First-principles data

KCrSe₂ (space group R-3m), T = 300 K / r2SCAN / lattice thermal conductivity (k_L): 6.6 W/(m K) / lattice contribution to thermal conductivity in the isotopically pure limit: 6.9 W/(m K) / lattice thermal conductivity including grain-boundary scattering (100 nm grains): 5.3 W/(m K) / lattice thermal diffusivity: 4.0 mm²/s / volumetric heat capacity at constant volume: 1.67 MJ/(m³ K) / heat-capacity-weighted anharmonic phonon linewidth as a percentage of frequency: 1.0
HgCd₂Te₃ (space group Cc), T = 300 K / r²SCAN+rVV10 / κ_L along a: 0.89 W/(m K) / κ_L,b: 0.80 W/(m K) / lattice thermal conductivity along the c axis: 0.92 W/(m K)
GaS (space group R3m), T = 600 K / r²SCAN+rVV10 / κ_L along a: 17 W/(m K) / κ_L,b: 17 W/(m K) / lattice thermal conductivity along the c axis: 1.2 W/(m K)
Cd₂Mn₃O₈ (space group C2/m), T = 600 K / r²SCAN+U / lattice thermal conductivity (k_L): 5.0 W/(m K) / lattice contribution to thermal conductivity in the isotopically pure limit: 5.0 W/(m K) / lattice thermal conductivity including grain-boundary scattering (100 nm grains): 3.7 W/(m K) / lattice thermal diffusivity: 1.5 mm²/s / volumetric heat capacity at constant volume: 3.37 MJ/(m³ K) / heat-capacity-weighted anharmonic phonon linewidth as a percentage of frequency: 2.4
chalcopyrite BeSnP₂, T = 600 K / r2SCAN / lattice thermal conductivity (k_L): 16 W/(m K) / lattice contribution to thermal conductivity in the isotopically pure limit: 17 W/(m K) / lattice thermal conductivity including grain-boundary scattering (100 nm grains): 6.2 W/(m K) / lattice thermal diffusivity: 7.9 mm²/s / volumetric heat capacity at constant volume: 1.97 MJ/(m³ K) / heat-capacity-weighted anharmonic phonon linewidth as a percentage of frequency: 0.79
CaAs2O6 (space group P-31m), at 300 K / r2SCAN / κ_L along a: 22 W/(m K) / κ_L,b: 22 W/(m K) / lattice thermal conductivity along the c axis: 7.8 W/(m K)
MgSiAsP (space group I2₁2₁2₁), T = 600 K / r2SCAN / κ_L along a: 7.8 W/(m K) / κ_L,b: 8.5 W/(m K) / lattice thermal conductivity along the c axis: 7.3 W/(m K)
WTe2 (space group Pmn21), at 300 K / r²SCAN+rVV10 / lattice thermal conductivity (k_L): 9.3 W/(m K) / lattice contribution to thermal conductivity in the isotopically pure limit: 9.5 W/(m K) / lattice thermal conductivity including grain-boundary scattering (100 nm grains): 5.0 W/(m K) / lattice thermal diffusivity: 6.1 mm²/s / volumetric heat capacity at constant volume: 1.51 MJ/(m³ K) / heat-capacity-weighted anharmonic phonon linewidth as a percentage of frequency: 0.64
RbCaAs (space group P4/nmm), T = 600 K / r²SCAN+rVV10 / κ_L along a: 1.1 W/(m K) / κ_L,b: 1.1 W/(m K) / lattice thermal conductivity along the c axis: 0.50 W/(m K)
In₂S₃ (space group Cmc2₁), T = 600 K / r²SCAN+rVV10 / lattice thermal conductivity (k_L): 1.5 W/(m K) / lattice contribution to thermal conductivity in the isotopically pure limit: 1.5 W/(m K) / lattice thermal conductivity including grain-boundary scattering (100 nm grains): 1.2 W/(m K) / lattice thermal diffusivity: 0.89 mm²/s / volumetric heat capacity at constant volume: 1.70 MJ/(m³ K) / heat-capacity-weighted anharmonic phonon linewidth as a percentage of frequency: 5.6
AgCuVO₄ (space group I-4), T = 300 K / r2SCAN / κ_L along a: 2.4 W/(m K) / κ_L,b: 2.4 W/(m K) / lattice thermal conductivity along the c axis: 0.85 W/(m K)
CaLaCrTiO₆ (space group Pc), T = 300 K / r²SCAN+U / κ_L along a: 5.0 W/(m K) / κ_L,b: 4.9 W/(m K) / lattice thermal conductivity along the c axis: 5.0 W/(m K)
CoMn(PO₄)₂ (space group P2₁/m), T = 300 K / r²SCAN+U / lattice thermal conductivity (k_L): 5.9 W/(m K) / lattice contribution to thermal conductivity in the isotopically pure limit: 5.9 W/(m K) / lattice thermal conductivity including grain-boundary scattering (100 nm grains): 4.0 W/(m K) / lattice thermal diffusivity: 2.4 mm²/s / volumetric heat capacity at constant volume: 2.43 MJ/(m³ K) / heat-capacity-weighted anharmonic phonon linewidth as a percentage of frequency: 1.8
Pb₂OClF (space group Cmme), T = 300 K / r2SCAN / lattice thermal conductivity (k_L): 1.5 W/(m K) / lattice contribution to thermal conductivity in the isotopically pure limit: 1.5 W/(m K) / lattice thermal conductivity including grain-boundary scattering (100 nm grains): 1.3 W/(m K) / lattice thermal diffusivity: 0.81 mm²/s / volumetric heat capacity at constant volume: 1.83 MJ/(m³ K) / heat-capacity-weighted anharmonic phonon linewidth as a percentage of frequency: 6.5
O1-CoO₂, T = 300 K / r²SCAN+U+rVV10 / κ_L along a: 230 W/(m K) / κ_L,b: 230 W/(m K) / lattice thermal conductivity along the c axis: 5.7 W/(m K)
SrScAsH2 (space group Cmcm), at 600 K / r2SCAN / lattice thermal conductivity (k_L): 4.7 W/(m K) / lattice contribution to thermal conductivity in the isotopically pure limit: 4.7 W/(m K) / lattice thermal conductivity including grain-boundary scattering (100 nm grains): 3.8 W/(m K) / lattice thermal diffusivity: 2.2 mm²/s / volumetric heat capacity at constant volume: 2.10 MJ/(m³ K) / heat-capacity-weighted anharmonic phonon linewidth as a percentage of frequency: 3.4